InGaZnO4 (P2/m), P on O's site, with its cations ordered, on the O site with 3 In + 1 Zn neighbours at a mean 2.12 Å, net spin 1 μB at charge +6 and 0 μB at charge +5 by DD-r2SCAN (remark: it has rearranged away from the named sites; one charge is never the lowest (negative U); an unsure charge correction; such values missed their lab check) -> structural relaxation energy of the q = +6 state from the atomic positions of the q = +5 state 1.06 eV, S (q = +6, from the q = +5 geometry) 42, effective harmonic phonon energy of the q = +6 potential energy curve in the +6/+5 configuration coordinate diagram 21 meV, structural relaxation energy of the q = +5 state from the atomic positions of the q = +6 state 1.06 eV, S (q = +5, from the q = +6 geometry) 43, effective harmonic phonon energy of the q = +5 potential energy curve in the +6/+5 configuration coordinate diagram 21 meV